DFT results

1. Ga3O3N (Pm): r2SCAN shifted to the HSE06 gap calculated onset energy in excess of the band gap E_g 0.55 eV, direct optical absorption onset E_onset at 10 μm⁻¹ 4.72 eV, 589 nm absorption coefficient due to k-conserving transitions 0.00 per μm, photovoltaic efficiency limit of a 0.5 μm film from direct optical transitions 3.2 %
2. TlCuAsBr6 (C2): r2SCAN+rVV10 shifted to the HSE06 gap calculated onset energy in excess of the band gap E_g 0.13 eV, direct optical absorption onset E_onset at 10 μm⁻¹ 1.66 eV, 589 nm absorption coefficient due to k-conserving transitions 1.8 per μm, photovoltaic efficiency limit of a 0.5 μm film from direct optical transitions 27.0 %
3. Rb4Te2S5 (Cm): r2SCAN+rVV10 shifted to the HSE06 gap calculated onset energy in excess of the band gap E_g 0.20 eV, direct optical absorption onset E_onset at 10 μm⁻¹ 3.52 eV, 589 nm absorption coefficient due to k-conserving transitions 0.00 per μm, photovoltaic efficiency limit of a 0.5 μm film from direct optical transitions 11.6 %
4. MoLiBr6 (C2/m): r2SCAN+U+rVV10 shifted to the HSE06 gap calculated onset energy in excess of the band gap E_g 0.13 eV, direct optical absorption onset E_onset at 10 μm⁻¹ 1.26 eV, 589 nm absorption coefficient due to k-conserving transitions 33 per μm, photovoltaic efficiency limit of a 0.5 μm film from direct optical transitions 28.6 %